{"formula": "a regular O atom near the interface of amorphous HfO2 on amorphous In2O3", "case": "3.0 Å into the amorphous HfO2 from interface 2, total charge +1, reaction: O-H → H on another O, sought towards the channel's middle", "xc": "r²SCAN", "remark": "one path at one site in one model; only H's modes are counted; not checked against measurements", "zero-point energy contribution to the forward reaction barrier for hydrogen (¹H) [eV]": -0.146, "ZPE correction to the forward barrier (D) [eV]": -0.103, "change in reverse barrier height due to zero-point energy, H case [eV]": -0.138, "zero-point shift of the backward barrier, ²H [eV]": -0.098, "zero-point energy contribution to ΔE of reaction, with hydrogen [eV]": -0.008, "zero-point energy correction to the reaction energy, with deuterium [eV]": -0.006}
{"formula": "amorphous InGaZnO_x (In/Ga/Zn molar ratio 3/1/1)", "case": "In atom (bonded to 6 O; 2.89 Å from the defect) at interstitial H (charge +1; as a hydroxyl; nearest metals In at 2.4 Å, In at 2.8 Å, Zn at 2.8 Å, In at 2.8 Å and In at 2.9 Å)", "xc": "LAK on r2SCAN geometries", "remark": "such values missed their lab check, which had only other elements; a learned potential made the glass", "C_Q (e²qQ/h) of ¹¹⁵In [MHz]": 162}
{"formula": "zinc-blende Ge0.5Si0.5", "case": "Pd_Ge, ordered model, neutral", "xc": "PBEsol (partly with r2SCAN force constants) + T-matrix and Boltzmann transport", "remark": "the same calculation in r2SCAN missed its lab check; rough, as its electronic state depends on the k-points; the real, disordered material conducts heat much less well; the force constants are rough", "κL at 300 K with 1 × 10¹⁷ defects/cm³ [W m-1 K-1]": 106, "kL (300 K, defect conc. 1e18 cm⁻³) [W m-1 K-1]": 94.2, "phonon contribution to the thermal conductivity at 300 K with 1 × 10¹⁹ defects per cm³ [W m-1 K-1]": 60.6, "phononic thermal conductivity at 300 K with 1 × 10²⁰ defects per cubic centimeter [W m-1 K-1]": 23.9}
{"formula": "dried amorphous SiO2, with strained, exposed Si and 1.4 free OH per nm²", "case": "band of the symmetric Hf-Cl stretch of Cl bonded to Hf (one mode per cell) at the reacting site after the step O-H* + HfCl4 → O-HfCl3* + HCl, 1.5 nm² cell", "xc": "r2SCAN+rVV10", "remark": "such values missed their lab check in r2SCAN+rVV10; one small patch, and a learned potential made the glass; the product may have lower forms", "vibrational frequency in the harmonic approximation [cm-1]": 379}
{"formula": "Hf0.5Zr0.5O2/SiO2/Si(001)", "case": "O atom (bonded to 1 Si at 1.57 Å and 1 Zr at 2.01 Å with an angle of 125°; 0.2 Å into the amorphous Hf0.5Zr0.5O2 from the SiO2/Hf0.5Zr0.5O2 interface nearest the channel's upper face) in a stack", "xc": "HSE06", "remark": "one small model of the interface", "ground-state intrinsic atomic orbital charge q_IAO of O [e]": -0.86}
{"formula": "β-Si3N4(0001) with 6.0 OH and 6.0 NH per nm²", "case": "reaction N-H* + Hf(NMe2)4 → N-Hf(NMe2)3* + HNMe2 (Hf(NMe2)4 = tetrakis(dimethylamido)hafnium) at a full inhibitor layer of (dimethylamino)trimethylsilane (bound by SiMe3(NMe2) + H* → SiC3H9* + C2H7N; 2.0 per nm²), 1.50 nm² cell", "xc": "optB88-vdW//r2SCAN+rVV10", "remark": "not checked against measurements; from a constrained structure, not a true saddle; the slab has a lower form", "transition-state energy relative to the separated reactants [eV]": 5.23, "energy barrier with respect to the adsorbed state [eV]": 5.94, "shift of the transition-state energy by the inhibitor, inhibited less uninhibited surface, each at its best site [eV]": 5.73}
{"formula": "an intermediate of the gas-phase ligand exchange IrF6 + SiCl4 → IrClF5 + SiCl3F", "case": "quartet, whose only reacting bonds are the old Ir-F and the new Si-F", "xc": "PBE0-D3(BJ)//ωB97X-D3(BJ)", "remark": "not checked against measurements; strong spin-orbit coupling is left out", "H_rel (298 K, separated reactants as zero) [kJ mol⁻¹]": 71.8}
{"formula": "reaction Ni(CH3NC(CH2)NCH3)(Me-amd)* → Ni(Me-amd)* + CH3NC(CH2)NCH3* on Si-terminated NiSi2(111)", "case": "Me-amd: N,N'-dimethylacetamidinate", "xc": "RPBE//rev-vdW-DF2", "remark": "this method puts whole depositions too far uphill", "ΔE of reaction with adsorbates at infinite separation [eV]": -1.20}
{"formula": "Si2H6(ads) → SiH3SiH2(ads) + H(ads) on Mo(110) at a F precoverage of 7.1 nm⁻²", "case": "1.12 nm² cell", "xc": "harmonic transition-state theory on r2SCAN+rVV10//rev-vdW-DF2", "remark": "the same calculation in rev-vdW-DF2 missed its lab check on clean surfaces' barriers; the layer rearranges into a higher form than its reference, and a lower one may exist; an adsorbate has partly split; an adsorbed state may be short-lived; it may split as it lands; the barrier may be far too high, as the path may not begin at the reactant's lowest pose", "log10(k1/s⁻¹), forward step, T = 200 °C": 11.4, "log10(k1/s⁻¹), forward step, T = 300 °C": 11.9, "log10(k1/s⁻¹), forward step, T = 400 °C": 12.2}
{"formula": "gaseous Mo(MeCp)(NO)", "case": "name: (methylcyclopentadienyl)(nitrosyl)molybdenum", "xc": "ωB97X-D3(BJ)", "remark": "a ground state's spin is unsure", "minimum center–ligand bond length r(Mo–C) [Å]": 2.279, "longest center-to-ligand Mo–C distance [Å]": 2.405, "distance between Mo and N [Å]": 1.771, "MeCp-Mo-N angle [degrees]": 132}
{"formula": "the reaction RuCl4(g) + 4 SiH(CH3)3(g) → Ru(s) + 4 SiCl(CH3)3(g) + 2 H2(g)", "xc": "r2SCAN+rVV10//rev-vdW-DF2", "remark": "this method missed its lab check, putting depositions too far uphill", "electronic reaction energy ΔEr [eV]": -6.16, "reaction free energy at 200 °C with each gas at 1 bar [eV]": -6.49, "reaction free energy at 300 °C with each gas at 1 bar [eV]": -6.55, "reaction free energy at 400 °C with each gas at 1 bar [eV]": -6.62}
{"formula": "monoclinic zirconium dioxide", "case": "P_Zr", "xc": "HSE06", "remark": "the host's gap may be too narrow; this method missed its lab check", "transition level (+/−) above Ev [eV]": 3.30, "transition level (+/−) below Ec [eV]": 1.97}
{"formula": "indium gallium zinc oxide (ZnInGaO4)", "sg": "R3m, rhombohedral", "case": "Na_In", "xc": "HSE06", "remark": "a charge may not be stable; the host's gap may be too narrow", "acceptor level (0/−) above Ev [eV]": 0.79, "acceptor level (0/−) below Ec [eV]": 2.27, "double acceptor level (−/2−) above Ev [eV]": 0.97, "double acceptor level (−/2−) below Ec [eV]": 2.09}
{"formula": "Si-terminated C54 TiSi2(111) slab with As substituted at one Si site 3.1 Å below the surface", "case": "axes a < b < c", "xc": "rev-vdW-DF2", "remark": "this method missed its lab check on pure metals; the clean surface is partly reconstructed", "formation energy of substitutional As at the Si site relative to AsH3(g) − 3/2 H2(g) and Si(s) [eV]": -0.71, "E_segr from a like site at 4.4 Å depth to this site (negative if exothermic) [eV]": 0.02}
{"formula": "Mg-doped wurtzite ZnO with Mg on 33.3% of cation sites", "case": "(0001) film at 0% biaxial strain, one quasi-random Zn32Mg16O48 cell, lowest unconstrained path found for polarization reversal in 48 formula units", "xc": "r²SCAN", "remark": "not checked against measurements", "activation barrier for ferroelectric switching [meV per formula unit]": 55.8}
{"formula": "the gas-phase dissociative electron attachment e⁻ + Ir(OMe) → Ir + OCH3⁻", "xc": "CCSD(T)//ωB97X-D3(BJ)", "remark": "not checked against measurements", "thermochemical threshold at 0 K [eV]": 1.36}
{"formula": "Rb3Au7", "sg": "Cmmm, orthorhombic", "case": "r2SCAN structure, axes a < c < b", "xc": "r2SCAN + Boltzmann transport with a constant mean free path", "remark": "this method missed its lab check; the bands' parts of the mean Hall coefficient nearly cancel, so unequal scattering could change even its sign; so anisotropic that a polycrystal's value can lie far from the mean", "295 K Hall concentration (unsigned, from the mean Hall coefficient) [×10²² cm⁻³]": 5.88, "carrier Hall mobility normalised to a mean free path of 1 nm at 295 K [cm² V⁻¹ s⁻¹]": 0.304}
{"formula": "antipolar orthorhombic (Pbca) HfO2 with Ce on 12.5% of the cation sites, with the dopants filling adjacent cation planes in turn, normal to the polar phase's c axis", "case": "stress-free, Hf28Ce4O64 cell", "xc": "PBEsol", "remark": "not checked against measurements", "energy relative to the polar o-phase (Pca2_1) [meV per formula unit]": -12.5}
{"formula": "two-dimensional GeSe monolayer with the SnS-type lattice", "case": "at -2% strain along the armchair axis with the other axis held, relaxed from a polar start", "xc": "r2SCAN+rVV10", "remark": "not checked against measurements", "2D stress in the armchair direction (tensile positive) [N/m]": -0.35, "normal component of the 2D stress tensor along zigzag (tension-positive convention) [N/m]": -0.47}
{"formula": "B-tantala", "case": "Fe_i", "xc": "r2SCAN with HSE06 band edges", "remark": "a lower state may be missing; less sure for a partly filled d or f shell; an unsure finite-size correction; the host's gap is unsure", "transition level (5+/3+) above Ev [eV]": 1.02, "transition level (5+/3+) below Ec [eV]": 3.72}
{"formula": "otherwise H-covered Si(110)", "case": "reaction SiCl4(g) → SiCl3* + Cl* (dissociative adsorption) at two top atoms that surface each other across a trough (bare Si and bare Si), 1.25 nm² cell", "xc": "HSE06-D3(BJ)//r2SCAN+rVV10", "remark": "not checked against measurements", "adsorption energy before reaction (negative if bound) [eV]": -0.47, "reaction energy relative to the separated reactants [eV]": -2.48}
{"formula": "monoclinic hafnia", "case": "Rh_Hf, in its lowest form at each charge", "xc": "DD-r2SCAN", "remark": "not checked against measurements", "V_rel (q = 0) [Å³]": -2.1}
{"formula": "reaction H2O + In(OH)2(PH2)(H2O) → PH3 + In(OH)3(H2O) in aqueous solution", "case": "undissociated molecules at 1 mol/L in pure water, no explicit solvent", "xc": "ωB97M-V/SMD//B3LYP-D4", "remark": "checked against only a few measurements", "free-energy change ΔG from reactants to products at 25 °C [kJ mol⁻¹]": 22.1, "electronic reaction energy [kJ mol⁻¹]": 41.6}
{"formula": "transition state of the gas-phase protolysis Ru(EtCp)(dmpd) + CH3OH → Ru(CH3O)(dmpd) + EtCpH", "case": "singlet path; EtCpH: 1-ethylcyclopentadiene, dmpd: 2,4-dimethylpentadienyl", "xc": "ωB97X-D3(BJ)", "imaginary-mode wavenumber (magnitude) [cm-1]": 1148, "sum of Hirshfeld atomic charges Σq over the fragment from reactant 1 [e]": 0.10}
{"formula": "α-Al2O3", "sg": "R-3c", "case": "interstitial C, net spin 1 μB at charge +1 and 0 μB at charge 0, in a metastable form at charge 0", "xc": "HSE06", "remark": "one charge is never the lowest (negative U); such values missed their lab check", "Franck–Condon relaxation energy in charge state +1 after a vertical transition from charge state 0 [eV]": 2.21, "Franck–Condon relaxation energy in charge state 0 after a vertical transition from charge state +1 [eV]": 2.98}
{"formula": "the gas-phase dissociative ionization e⁻ + HfH2Cl → HfHCl + H⁺ + 2 e⁻", "xc": "r2SCAN-D4//ωB97X-D3(BJ)", "remark": "not checked against measurements", "thermochemical threshold at 0 K [eV]": 16.81}
{"formula": "reaction TiNBr* + H* → TiN* + HBr* on N/Ti-terminated TiN(100)", "xc": "harmonic transition-state theory on RPBE//rev-vdW-DF2", "remark": "freeing the products takes more than this barrier; only an estimate, as no saddle converged; a reactant or product has no intact minimum", "common logarithm of the rate constant of the forward reaction in s⁻¹ per site, at 200 °C and unit coverages": -10.6, "common logarithm of the rate constant of the forward reaction in s⁻¹ per site, at 300 °C and unit coverages": -6.5, "common logarithm of the rate constant of the forward reaction in s⁻¹ per site, at 400 °C and unit coverages": -3.6}
{"formula": "the gas-phase dissociative ionization e⁻ + Zr(SiCl3)Cl3 → ZrCl3 + SiCl3⁺ + 2 e⁻", "xc": "PBE0-D3(BJ)//ωB97X-D3(BJ)", "remark": "not checked against measurements", "thermochemical threshold at 0 K [eV]": 10.38}
{"formula": "heavily doped SiGe (F-43m) with 1.56% substitution of Ge by Tl ([Tl] = 3.7×10²⁰ cm⁻³)", "case": "atomically ordered alloy, neutral dopants on a regular lattice, r2SCAN cell of the dopant-free crystal, SOC off", "xc": "r²SCAN", "remark": "not checked against measurements", "number of mobile holes per impurity atom": 1}
{"formula": "clean C(100)-(2×1) surface of diamond, with symmetric dimers, after uptake of 7.9 O atoms/nm²", "case": "reaction H2O(g) → O(surface) + H2(g), 1.01 nm² cell", "xc": "rev-vdW-DF2//r2SCAN+rVV10", "remark": "r2SCAN+rVV10 missed its lab check on metals; a rebuilt layer, which a real surface needn't reach; r2SCAN+rVV10's magnetism here may be an artefact", "avg. reaction energy, zero to current coverage [eV]": -0.40}
{"formula": "gaseous SiH", "case": "name: silylidyne radical", "xc": "ωB97X-D3(BJ)", "stockholder (Hirshfeld) charge on Si [e]": 0.11, "stockholder (Hirshfeld) charge on H [e]": -0.11, "spin population (Hirshfeld) of the silicon atom": 0.96, "spin population (Hirshfeld) of the hydrogen atom": 0.04}
{"formula": "diamond-cubic germanium", "case": "Ir_Ge, net spin 0 μB at charge +1 and 1 μB at charge 0", "xc": "DD-r2SCAN", "configuration coordinate displacement ΔQ for the +1/0 transition [amu^½ Å]": 2.28, "largest atomic displacement between the +1 and 0 charge states [Å]": 0.08}